DFT results

1. monoclinic LiGaSTe (Cc, No. 9): PBEsol lowest optical phonon frequency at Γ (imaginary shown as negative) 59.95 1/cm, average electronic part of the relative permittivity 6.597, direction-averaged n(0) 2.568
2. C18H12Br4 (P-1), at 2 GPa: r2SCAN+D3(BJ) lowest optical phonon frequency at Γ (imaginary shown as negative) 43.28 1/cm